DD-r2SCAN predicts that the strontium–strontium complex (Sr_Hf–Sr_Hf) in polar orthorhombic HfO2 (No. 29) (ground-state structure at each charge state q) (remark: not checked against measurements) has a relaxation volume (charge 0) of 26.8 Å³.
HSE predicts that a vacancy of Si next to interstitial F in 4H-SiC (P63mc) (in its lowest form at each charge) (remark: the spin is unsure; not checked against measurements) has a relaxation volume (charge 0) of 7.4 Å³, a slope of the formation energy with tensile biaxial strain in the (001) plane (charge 0) of -163 meV/% and a slope of the formation energy with tensile strain under uniaxial stress along [100] (charge 0) of -65 meV/%.